Rh substituting for Ti ($\mathrm{Rh_{Ti}}$) in Ti$_3$SiC$_2$ (space group #194) (the lowest of the inequivalent sites) was studied in DFT-r2SCAN, where its net Bader charge of rhodium equals -0.19 e, its magnetic moment on the Rh atom equals 0 Bohr magnetons, its relaxation volume equals -2.7 Å3, its d$_{min}$(Rh-C) equals 2.19 Å and its d$_{min}$(Rh-Si) equals 2.51 Å. the solution-phase reaction [TaO(OH)$_4$(H$_2$O)]⁻ + C$_2$H$_4$O$_3$ ⇌ [Ta(C$_2$H$_2$O$_3$)(OH)$_4$]⁻ + 2 H$_2$O in water (ligand, in any protonation state: glycolate) was studied in ωB97M-V/SMD//B3LYP-D4 with 12 explicit outer waters plus a DLPNO-CCSD(T) correction found without them (remark: not checked against measurements, and ωB97M-V/SMD's mean absolute error on binding constants is 2.5 log units), where its base-10 logarithm of the equilibrium constant at 25 °C equals 6.8. polar o-ZrO$_2$ co-doped with cation-site La (6.25%) and anion-site Cl (3.12%) (stress-free, one quasi-random Zr30La2O62Cl2 cell) was studied in r2SCAN+rVV10 (remark: not checked against measurements), where its computed E$_{gap}$ (counting any defect levels) equals 4.20 eV. An O atom (neighbours Zn at 1.91 Å (which has 4 O), In at 2.05 Å (4 O), In at 2.25 Å (6 O), In at 2.52 Å (6 O)) in amorphous InGaZnO4 of low density (5.53 g/cm³) (defect-free, quenched sample 6, 1 eV broadening, energy scale calibrated to ZnO's measured peak) was studied in r2SCAN with half a core hole (remark: not checked against measurements; a learned potential made the glass), where its absolute height of the 1st of 5 peaks in the oxygen K-edge absorption spectrum equals 0.89 Mb, its σ$_{peak}$ (O K-edge, 2nd of 5 peaks) equals 1.06 Mb, its O K-edge NEXAFS cross section at the 3rd of 5 maxima equals 0.97 Mb, its σ$_{abs}$ at the 4th of 5 O K-edge maxima equals 0.54 Mb and its σ$_{abs}$ at the 5th of 5 O K-edge maxima equals 0.52 Mb. an O vacancy near the interface of Al2O3 on Al0.25Ga0.75N(0001) (1.1 Å into the amorphous Al2O3 from interface 1, the Ga face, (0001), of Al0.25Ga0.75N against Al2O3, total charge 0, reaction: the O vacancy + H2 → 2 H on its cations) was studied in r2SCAN+rVV10 (remark: one path at one site in one model; the start was held apart, and is no minimum; not checked against measurements), where its reaction energy ΔE$_r$ (E$_{FS}$ − E$_{IS}$) equals -2.13 eV. Within DD-PBE0 on r2SCAN geometries, an extra Sb atom in methyl-doped organosilicate glass (SiCOH) at one CH3 to three Si (Fermi level at mid-gap) (remark: not checked against measurements; the glass is a bond-switching model) is found to have a most stable charge state of 0.00 e. gaseous ReO2Me (name: methyldioxorhenium) was studied in binary-encounter-Bethe (BEB) theory on G0W0 levels//ωB97X-D3(BJ) (remark: not checked against measurements), where its Maxwell-averaged electron ionisation rate coefficient ⟨σv⟩ at T$_e$ = 2 eV equals 2.9e-16 m³/s, its Maxwell-averaged electron ionisation rate coefficient ⟨σv⟩ at T$_e$ = 3 eV equals 2.2e-15 m³/s, its Maxwell-averaged electron ionisation rate coefficient ⟨σv⟩ at T$_e$ = 5 eV equals 1.4e-14 m³/s and its Maxwell-averaged electron ionisation rate coefficient ⟨σv⟩ at T$_e$ = 10 eV equals 7.4e-14 m³/s. Within r2SCAN with HSE06 band edges, Ni substituting for Si ($\mathrm{Ni_{Si}}$) in Si$_2$CN$_4$ (space group #41) (remark: a further charge may be stable; this method missed its lab check) is found to have a maximum stable charge state, q$_{max}$ of 1 e and a minimum stable charge state of -2 e. Within r2SCAN on HSE06 geometries, the Ca–H complex ($\mathrm{Ca_{Y}}$–$\mathrm{H_{i}}$) in bixbyite Y$_2$O$_3$ (charge -1, spin 1/2, on the Y site with 6 O at a mean 2.28 Å, about C1 symmetry) (remark: this charge is never the stable one) is found to have a sum of Ca atomic spin populations of 0.00 electrons, a sum of H atomic spin populations of 0.55 electrons, a sum of O atomic spin populations of 0.44 electrons and a sum of Y atomic spin populations of 0.00 electrons. The band of the symmetric Mo-O stretch of O bonded to Ga and Mo (one mode per cell) at the reacting site after the step MoO2Cl2 → MoO2Cl* + Cl* on pristine GaAs(110) (1.4 nm² cell) was studied in DFT-PBEsol (remark: the product may have lower forms), where its wave number (harmonic) equals 865 1/cm. B on Al's site next to Y on Al's site in wurtzite AlN (space group P63mc) (in its lowest form at each charge) was studied in DFT-HSE06 (remark: not checked against measurements), where its change in defect formation energy at -1.5% volumetric strain under hydrostatic deformation, charge state -1, Fermi level at the VBM equals 169 meV, its change in defect formation energy at +1.5% volumetric strain under hydrostatic deformation, charge state -1, Fermi level at the VBM equals -169 meV, its formation energy at -2% (001) biaxial strain relative to the unstrained crystal, charge state -1, Fermi level at the valence band maximum equals 772 meV, its formation energy at -1% strain under [100] uniaxial stress relative to the unstrained crystal, charge state -1, energetically most favourable orientation, Fermi level at the valence band maximum equals 23 meV and its formation energy at +1% strain under [100] uniaxial stress relative to the unstrained crystal, charge state -1, energetically most favourable orientation, Fermi level at the valence band maximum equals -212 meV. Within rev-vdW-DF2, the surface reaction HfBr$_2$(ads) + H(ads) → HfBr(ads) + HBr(ads) on Si-terminated HfSi(210) (lattice parameters b < c < a) (remark: this method missed its lab check; the saddle is mainly another motion than the bond's breaking) is found to have a ΔE‡ from the separately adsorbed reactants of 2.71 eV. An O atom (neighbours In at 2.05 Å (which has 5 O), In at 2.08 Å (5 O), In at 2.12 Å (6 O)) in amorphous indium-gallium oxide (3:1 In:Ga) (defect-free, quenched sample 5, 1 eV broadening, energy scale calibrated to ZnO's measured peak) was studied in LAK with a full core hole on r2SCAN geometries (remark: not checked against measurements; a learned potential made the glass), where its absolute height of the 1st of 3 peaks in the oxygen K-edge absorption spectrum equals 0.94 Mb, its σ$_{peak}$ (O K-edge, 2nd of 3 peaks) equals 0.90 Mb and its O K-edge NEXAFS cross section at the 3rd of 3 maxima equals 0.60 Mb. Within LC-ωPBE-D3(BJ)/SMD//B3LYP-D4, breaking of the Hf–O bond of cluster Hf(OH)$_3$–OTi(OH)$_3$ (model of doped or mixed HfO$_2$) by HF with H$_3$O⁺ in water (3 further explicit waters, etchant at 1 mol/L, its parts already together, a path on which the metal first binds the new group) (remark: this method missed its lab check; the metal has fewer neighbors than in many solids, so may react far more easily than its film; the metal may hold too few waters; ωB97M-V's barriers on metals are below measured ones; forms with a further bridge, which can be much lower, were left out) is found to have a base-10 logarithm of the per-bond Eyring rate in s⁻¹ at 25 °C and a pre-associated etchant concentration of 1 mol L⁻¹ of 0.0. Within r2SCAN on HSE06 geometries, Se substituting for O ($\mathrm{Se_{O}}$) in m-ZrO$_2$ (charge -1, spin 1/2, on the O site with 3 Zr at a mean 2.09 Å, about C1 symmetry, nucleus: Zr with 7 O at 2.06 to 2.29 Å, 3.13 Å from the atom with the most spin) is found to have a Voronoi spin population of the atom of 0.169 electrons. Within HISS, a Si dangling bond (backed by two O and one Si) with added OH near the interface of SiO2 on Si(001) (model 2) (0.9 Å into the amorphous SiO2 from interface 1) (remark: one site in one model; shallow levels aren't counted; a lower structure may be missing) is found to have a charge state stable for all Fermi levels in the Si band gap of 0.00 e. Within rev-vdW-DF2, the band of the antisymmetric Ge-O stretch of OH bonded to Ge (one mode per cell) at the reacting site after the step Ge-O-H* + HfCl4 → Ge-O-HfCl3* + HCl (earlier: GeCl4 binds at O-H and loses Cl as HCl, then H2O replaces the grafted group's Cl with OH, releasing HCl (three times)) on (101)-oriented alpha-cristobalite SiO$_2$ with 4.9 Q3 Si-OH surface sites per nm² (1.6 nm² cell) (remark: not checked against measurements; the product may have lower forms) is found to have an IR band intensity per simulation cell (electric field along the surface normal) of 24 km/mol. Within ωB97M-V//r2SCAN+rVV10, the reaction Hf(NMe3)* + 4 F* → Hf vacancy + HfF4(NMe3)(g) at a top Hf atom (originally bonded to 6 F; already out on the surface, 6.3 Å from its lattice site) on fluorinated monoclinic HfO2(-111), with 18.3 F per nm² (in a rebuilt form of the surface, 1.31 nm² cell) (remark: not checked against measurements; the surface has many rebuilt forms, and lower ones may exist; the surface is metastable, as it has a lower form) is found to have a desorption energy (E$_{des}$) of the etch product of 3.32 eV. Within DFT-HSE06, the N–Si complex ($\mathrm{N_{O}}$–$\mathrm{Si_{La}}$) in A-La$_2$O$_3$ (in its lowest form at each charge) (remark: not checked against measurements) is found to have a thermodynamic transition level ε(+2/0) relative to the valence band maximum at a hydrostatic volumetric strain of -1.5% of 2.067 eV, a thermodynamic transition level ε(+2/0) relative to the valence band maximum at a hydrostatic volumetric strain of +1.5% of 2.065 eV, an ε(+2/0) − E$_{VBM}$ at -2% biaxial (001) strain of 1.963 eV, an ε(+2/0) − E$_{VBM}$ at +2% biaxial (001) strain of 2.062 eV, a (+2/0) charge transition level above the VBM at -1% strain under uniaxial stress along [100], most favorable defect orientation of 2.061 eV and a (+2/0) charge transition level above the VBM at +1% strain under uniaxial stress along [100], most favorable defect orientation of 2.104 eV. the gas-phase ion-pair formation e⁻ + Co(iPr-amd)2 → Co(iPr-amd)⁺ + iPr-amd⁻ + e⁻ (iPr-amd: N,N'-diisopropylacetamidinato) was studied in PBE0-D3(BJ)//ωB97X-D3(BJ) (remark: not checked against measurements), where its thermodynamic threshold energy at 0 K equals 8.15 eV. Within rev-vdW-DF2, the reaction MoCl4* → MoCl3* + Cl* on Mo(321) precovered with 16.2 B per nm² (1.11 nm² cell) (remark: the search may have missed a lower arrangement of the layer) is found to have a Mo–Cl distance in the transition state, breaking bond of 2.97 Å, a TS imaginary mode frequency with a frozen slab (absolute value) of 76 1/cm and a net QTAIM charge on the adsorbate in the transition state of -1.23 e. Pt on Al's site in alpha-Al2O3 (space group R-3c) (charge 0, spin 1/2, about C1 symmetry, nucleus: O with 3 Al at 1.87 to 2.04 Å and 1 Pt at 2.03 Å, 2.03 Å from the atom with the most spin) was studied in DD-PBE0 on HSE06 geometries, where its isotropic ¹⁷O HFCC equals -13.7 MHz, its A$_{dip}$(¹⁷O) (A∥ = A$_{iso}$ + 2A_dip) equals -3.64 MHz, its ¹⁷O nuclear quadrupole coupling e²Qq/h equals -4.31 MHz and its Voronoi spin population of the atom equals 0.016 electrons. Within r2SCAN ΔSCF, the Y–vacancy complex ($\mathrm{Y_{Sn}}$–$\mathrm{V_{Sn}}$) in alpha-SnO (charge -1, atom: Y with 5 O at 2.18 to 2.28 Å, part of the defect) (remark: such values missed their lab check, which had only other elements) is found to have an Y 3d BE shift due to initial-state effects, relative to the Y-on-Sn defect at q = +1 of -1.00 eV. the pre-reaction complex of the gas-phase ligand exchange Hf(CH$_3$)Cl$_3$ + Al(CH$_3$)$_3$ → Hf(CH$_3$)$_2$Cl$_2$ + Al(CH$_3$)$_2$Cl (singlet) was studied in PW6B95-D3(BJ)//ωB97X-D3(BJ) (remark: not checked against measurements), where its relative enthalpy at 298 K (vs. separated reactants) equals -86.2 kJ mol⁻¹. Vacancy-mediated Si diffusion in IrAl (space group #221) (on Ir's site, paired with a vacancy of Ir) was studied in PBEsol on r2SCAN geometries (remark: the same calculation in r2SCAN missed its lab check; an upper bound), where its extrinsic diffusion activation energy (fixed vacancy concentration) equals 3.71 eV. inward diffusion of O at the Co/Si-terminated CoSi(100) surface (the most weakly bound atom of an adsorbed layer of 5.1 O atoms/nm² (4 per cell), with the others left on the surface, from its most stable site on the surface to that up to 2.15 Å deep) was studied in rev-vdW-DF2 + harmonic transition-state theory (remark: not checked against measurements; rough, as the saddle is mainly a motion of other atoms; the saddle leads to a state with another adatom moved), where its log10 of the rate coefficient in 1/s at 200 °C equals -5.0, its log10 of the rate coefficient in 1/s at 300 °C equals -1.9 and its log10 of the rate coefficient in 1/s at 400 °C equals 0.3. Within HSE06 on r2SCAN+rVV10 geometries, Ca+Ge co-substituted rocksalt GaN (cation-site fractions: 12.5% Ca, 12.5% Ge) (stress-free, one quasi-random Ga36Ca6Ge6N48 cell) (remark: this method missed its lab check) is found to have a computed E$_{gap}$ (counting any defect levels) of 2.23 eV. polar Pca2₁ Hf$_{0.5}$Zr$_{0.5}$O$_2$ with cation-site fractions of 3.12% Al and 3.12% P (stress-free, one quasi-random Hf15Zr15AlPO64 cell) was studied in r2SCAN+rVV10, where its mean static relative permittivity at constant strain equals 23.8, its static dielectric constant for E ∥ a (long axis), clamped cell equals 18.9, its clamped static relative permittivity along b equals 25.4 and its clamped static relative permittivity along the polar axis c equals 27.0. Within LAK on r2SCAN geometries, a Zn atom (bonded to 4 O; 3.56 Å from the defect) at an O vacancy holding two H (charge +2; as one H on metal and a hydroxyl; the missing O was bonded to 4 Zn; nearest metals Zn at 1.8 Å, Zn at 2.1 Å, Zn at 2.7 Å, Zn at 2.9 Å and Ga at 3.5 Å) in amorphous In-Ga-Zn oxide (In:Ga:Zn = 1:3:6) (remark: such values missed their lab check; a learned potential made the glass) is found to have a C_Q(⁶⁷Zn) of 17.2 MHz. One Ar atom in amorphous GeSe (at one cell's lowest site, centred 2.19 Å from the nearest atom of the undisturbed glass, closest contact Ar to Se 3.14 Å, at rest) was studied in r2SCAN+rVV10 (remark: a learned potential made the glass; bonds of the glass change), where its highest harmonic frequency from the guest-only partial Hessian equals 150 1/cm, its 2nd highest harmonic frequency of the guest (host atoms fixed) equals 100 1/cm and its harmonic vibrational frequency of the guest's 3rd highest mode with the glass atoms frozen equals 70 1/cm. Within r2SCAN+rVV10, SiHCl$_3$ adsorbed on H-terminated Si(110), with one H on each top Si atom (coverage 0.80 per nm², intact) (remark: not checked against measurements) is found to have an adsorption energy (negative if bound) of -0.28 eV. Nb substituting for Al ($\mathrm{Nb_{Al}}$) in InAl$_3$As$_4$ (space group #215) (an ordered alloy) was studied in DD-RSH-CAM (remark: less sure for a partly filled d or f shell; a charge may not be stable), where its ε(2+/+) − E$_v$ equals 0.06 eV and its E$_c$ − ε(2+/+) equals 2.20 eV.